Simulation summary

- CaCu2GeSe4 in I-4: r2SCAN formation energy -0.68 eV per atom
- NaScTe2 in P63/mmc: r2SCAN formation energy -1.40 eV per atom
- Y3Si2C2 in I4/mmm: HSE06 formation energy -0.55 eV per atom
- Fe2Ni3Pd3 in Pmmm: SevenNet-l3i5 (machine-learned potential) formation energy -0.07 eV per atom